First-principles data

formula, functional, remark, "formation energy (against CH4(g), H2O(g) and H2(g)) [eV]"
CHC(O)O_ads on iridium (100), rev-vdW-DF2, this method missed its lab check, 2.20